formula  symmetry  case  functional  volume [Å³/atom]
Zr₂Nb₃N₅  R-3m  under 4.5 GPa pressure  r²SCAN  11.1